r²SCAN + T-matrix and Boltzmann transport gives Hf_C in 4H-SiC (space group P6₃mc, No. 186) (4H crystal, +2 charged defect, Hf relaxes away from the C h-site, interstitial-like with an adjacent vacancy, no scattering by free electrons or holes, direction-averaged) (remark: this method missed its lab check on dopants that give free carriers; the defect's scattering is probably a little low; rough, as it's largely extrapolated to long waves) a lattice thermal conductivity at 300 K (1e21 defects/cm³) of 29.4 W/(m K).